Computed values

Formula & System & Functional & Remark & Binding energy Eb (> 0 if bound) with respect to the H interstitial 7.9 Å deep in Si, for EF at the Si VBM [eV] & BE vs. interstitial H at depth 7.9 Å in Si (EF at Si midgap, positive = bound) [eV] & E_bind w.r.t. interstitial H lying 7.9 Å into the Si (εF = E_CBM of Si, positive if exothermic) [eV] \\
\hline
near-interfacial N_Si defect with H incorporated in HfO2-on-Si(001) & 1.8 Å deep in Si, interface 1, top HfO2/Si(001) interface & hybrid DFT (HSE06) & one site in one model; includes a wider rearrangement of the stack; its depth differs with its charge; not checked against measurements & 2.60 & 2.60 & 1.96 \\